Computed values

TiAg₂ (No. 65) by rSCAN (remark: doubtful: it includes the strain energy of another functional's geometry) => energy of formation 0.12 eV/atom
NaRhSSe (R3m) by PET-OMAD-S (machine-learned potential) => energy of formation -0.73 eV/atom
Hf₂CSb (No. 166) by DFT-PBEsol => energy of formation -0.75 eV/atom
ZnIrF₆ (No. 148) by hybrid DFT (HSE06) => energy of formation -1.94 eV/atom